O-deficient site (V_O) with 2 F added, close to the monoclinic HfO$_{2}$(001)/a-SiO$_{2}$ interface, distance to interface 1 = 1.5 Å, in m-HfO$_{2}$; DFT (r2SCAN) (remark: one site in one model; not checked against measurements); total detachment energy of 2 F to free atoms at unchanged charge state 0 12.85 eV; total detachment energy of 2 F to free atoms at unchanged charge state -1 12.63 eV; binding energy (positive if bound) relative to 2 free F atoms (Fermi level at the CBM of monoclinic HfO2) 12.85 eV